DFT results

[PBE+D3(BJ)] monoclinic ordered W0.5Mo0.5Se2 in C2/m, sheet, 1-layer: VBM depth below vacuum = 5.17 eV